Simulation summary

DFT-HSE06 predicts that a (10$\bar{1}$0) slab of Hf$_5$In in P$\bar{6}$2m (thickness t = 9.4 Å) has a calculated band gap of 0.00 eV.

DFT-HSE06 gives a (100) slab of Sc$_2$Se$_2$Te in Immm (thickness t = 3.9 Å) a surface energy of 0.60 J/m2.

DFT (LDA) gives Zn on the Sn site (ZnSn) in IrSn in P$\bar{3}$m1 (sublattice concentration 1/18) a density of states within about 0.4 eV of the Fermi level of 0.487 states/eV per atom.

OFR2 predicts that As substituting for Sn (site 3 of 4) in NiAuSn6 in C2/m (1 in 24) (remark: doubtful: it includes the strain energy of another functional's geometry) has a substitution energy of -0.09 eV.

SOGGA gives a (001) film of LiCaAs (about 8 Å thick, with Sr for the outermost Ca) an ionization energy of 2.10 eV.

DFT-r2SCAN predicts that SrH$_2$F$_4$ in Fddd has a median energy of the optical transitions of 17.54 eV.

DFT-HSE06 predicts that Mg$_2$CdHg$_2$Te$_5$ in C222 has a mean distance from Hg to its 4 nearest neighbours of 2.843 Å.

DFT-HSE06 predicts that a neutral vacancy on the As sublattice (VAs) in Al$_2$PAs in C2/m (32 atoms/cell) has a density of states within about 0.4 eV of the Fermi level of 0.106 states/eV per atom.